Computed values

At the r2SCAN meta-GGA level, LiRaFeF6 (P312) shows an a-axis lattice constant of 5.288 Å and a unit-cell parameter c of 5.694 Å.